Calculated properties

Calculations on Ir3Ta3Ge2Si (P-62m) with PET-OMat-S (machine-learned potential) yield a volume of 15 Å3/atom.

Calculations on Rh2RuTi3 (P4/mmm) with PET-OMat-S (machine-learned potential) yield a volume of 15 Å3/atom.